Calculated properties

the gas-phase protolysis AlCl3 + (CH3)2NNH2 → Al(CH3N(CH3)NH)Cl2 + HCl by ωB97X-D3(BJ) -> change in entropy from reactants to products at 298 K and 1 bar -21.4 J/(mol K), ΔZPVE from reactants to products -12.7 kJ mol⁻¹
the gas-phase ligand exchange TaCl5 + AlI3 → TaCl4I + AlClI2 by ωB97X-D3(BJ) -> change in entropy from reactants to products at 298 K and 1 bar 19.3 J/(mol K), ΔZPVE from reactants to products -0.1 kJ mol⁻¹
the gas-phase ligand exchange MoOF4 + Al(CH3)3 → MoO(CH3)F3 + Al(CH3)2F by ωB97X-D3(BJ) -> change in entropy from reactants to products at 298 K and 1 bar 17.1 J/(mol K), ΔZPVE from reactants to products 3.2 kJ mol⁻¹
gas-phase reaction of IrCl(CO)₂ with SiH₂Cl₂ giving the oxidative-addition product Ir(SiH₂Cl)Cl₂(CO)₂ by ωB97X-D3(BJ) -> change in entropy from reactants to products at 298 K and 1 bar -176.0 J/(mol K), ΔZPVE from reactants to products 3.8 kJ mol⁻¹
the gas-phase protolysis NbF5 + H2O2 → Nb(OOH)F4 + HF by ωB97X-D3(BJ) -> change in entropy from reactants to products at 298 K and 1 bar -20.6 J/(mol K), ΔZPVE from reactants to products -2.7 kJ mol⁻¹
the gas-phase abstraction Ru(cymene)(chd) + OH → Ru(cyclo[C(C(CH3)2)CHCHC(CH3)CHCH])(chd) + H2O, chd: 1,3-cyclohexadiene, cymene: p-cymene by ωB97X-D3(BJ) -> change in entropy from reactants to products at 298 K and 1 bar 23.9 J/(mol K), ΔZPVE from reactants to products -3.8 kJ mol⁻¹
In(CH₃)₃ + SiCl₂ → In(SiCl₂CH₃)(CH₃)₂ (insertion, gas phase) by ωB97X-D3(BJ) -> change in entropy from reactants to products at 298 K and 1 bar -161.3 J/(mol K), ΔZPVE from reactants to products 9.6 kJ mol⁻¹
gas-phase reaction CoCp(CO)2 + SiCl(OSiH3)3 → CoCl(CO)2 + Si(OSiH3)3(cyclo[CHCHCHCHCH]), second reactant: a molecular model of a chloride; surface modeled: silica by ωB97X-D3(BJ) -> change in entropy from reactants to products at 298 K and 1 bar 11.2 J/(mol K), ΔZPVE from reactants to products -8.3 kJ mol⁻¹